HSE06 hybrid DFT gives Cd3Zn2Te5 (space group R3m) (+3% uniaxial strain along [11-20], other dimensions held) an average distance from each atom to its closest neighbor of 2.759 Å, a shortest Te nearest-neighbour distance of 2.676 Å and a longest Te–X distance (X = first-shell neighbor) of 2.853 Å.
r2SCAN+SOC gives orthorhombic In$_2$Ga$_2$As$_3$Sb (space group Amm2, orthorhombic) a formation energy per atom of -0.3 eV per atom.
GFN1-xTB (tight binding) predicts that rhombohedral Pb$_4$SSe$_2$Te (space group R3m, rhombohedral) (biaxial ε$_∥$ = +1.5%, (11$\bar{2}$0) plane) (remark: without LO-TO splitting) has a highest Γ-point phonon frequency of 267 cm⁻¹.
r2SCAN meta-GGA predicts that triclinic In$_5$GaAl$_2$O$_{12}$ (indium gallium aluminum oxide) (space group P1, triclinic) (biaxial ε$_∥$ = +1%, (100) plane) has a volume of 12 Å³/atom.